When CsRb2AsF6 (space group R3) is calculated with mBEEF, the atomic volume is 21.1 Å3/atom.
We ran HSE06 hybrid DFT on YZr2N3 (space group I4/mmm) (+0.5% biaxial strain in the (001) plane) and found that its atomic volume is 12.7 Å3/atom.